Computed values

With rVV10, we obtain for C6H13ClN2 (Cmc21) a conduction-band effective mass of 1.37 mₑ.
With rVV10, we obtain for C8H14O4 (P1) (pressure: 1.5 GPa) (remark: doubtful) a conduction-band effective mass of 6.05 mₑ.
Calculations on C6H2B2Cl2O4 (P-1) with HSE06+D3 yield a conduction-band effective mass of 2.46 mₑ.
With rMS-RPBEl, we obtain for PbLa2Nb2O9 (I4/mmm) (keeping the BaLa2Nb2O9 lattice) a conduction-band effective mass of 0.46 mₑ.
Calculations on Cs2ScBr5 (P4/mmm) with HSE12s (remark: doubtful) yield a conduction-band effective mass of 2.37 mₑ.
Calculations on AlB2N2As (Fmm2) with LAK yield a conduction-band effective mass of 0.35 mₑ.
Calculations on Na2LaScTe4 (P2/m) with DFT (PBEsol) (remark: doubtful) yield a conduction-band effective mass of 0.55 mₑ.
With HSE06 hybrid DFT, we obtain for LiLuTe2 (R-3m) a conduction-band effective mass of 0.36 mₑ.
With r2SCAN meta-GGA, we obtain for Na3VTe4 (R3m) a conduction-band effective mass of 0.45 mₑ.
Calculations on C22H12Se4 (P-1) (on the lattice of C22H12S4) with PBEsol+D3(BJ) yield a conduction-band effective mass of 1.69 mₑ.
Calculations on Al3In2N5 (Immm) with rSCAN (remark: doubtful) yield a conduction-band effective mass of 0.23 mₑ.
With DFT (PBEsol), we obtain for ScBiS3 (R3c) (-2% (0001) biaxial strain) a conduction-band effective mass of 0.64 mₑ.